{"formula": "Ni2Ga2Al", "sg": "P-3m1", "xc": "r²SCAN", "density of states within about 0.2 eV of the Fermi level [states/eV per atom]": 0.244, "Drude plasma energy (mean over directions) [eV]": 5.587, "Drude plasma energy (in the basal plane) [eV]": 5.826, "Drude plasma energy (along c) [eV]": 5.076, "resistivity times mean free path, ρλ (mean over directions) [10⁻¹⁶ Ω m²]": 13.47, "resistivity times mean free path, ρλ (in the basal plane) [10⁻¹⁶ Ω m²]": 12.42}
{"formula": "tetragonal CaIn3Al", "sg": "I4mm, no. 107", "case": "under 2 GPa pressure", "xc": "r²SCAN", "density of states within about 0.2 eV of the Fermi level [states/eV per atom]": 0.224}
{"formula": "hexagonal MoRu2Ni", "sg": "P-6m2, no. 187", "xc": "MS1", "density of states within about 0.2 eV of the Fermi level [states/eV per atom]": 1.215, "mean Fermi velocity [10⁵ m/s]": 3.274}
{"formula": "cubic MgLaCu2", "sg": "Fm-3m, no. 225", "case": "+1.2% biaxial strain parallel to (111)", "xc": "LDA", "density of states within about 0.2 eV of the Fermi level [states/eV per atom]": 0.735, "mean Fermi velocity [10⁵ m/s]": 4.154, "mean in-plane stress, positive in tension [GPa]": 0.531}